Q: What does DFT (PBEsol) give for Sr$_4$Ca$_2$SnGeSe$_8$ (space group C2/m, #12) (remark: doubtful)?
A: The average electron effective mass is 0.28 mₑ.